First-principles data

hydroxylated m-HfO2(-111) with 2.3 terminal OH, 2.3 bridging OH and 2.3 H2O per nm², Hf atom (bonded to 4 N, and to O of the surface) of intact adsorbed Hf(NEtMe)4, coverage 0.76 per nm²
functional: r2SCAN+rVV10
remark: at best metastable, as a reacted form is lower; a bond of the surface opens
minimum bond distance r_min(Hf–N): 2.04 Å
maximum Hf–N bond length: 2.27 Å
length of the Hf-O bond to the substrate: 2.37 Å
height above the topmost non-hydrogen atom of the adsorbate-free surface: 1.6 Å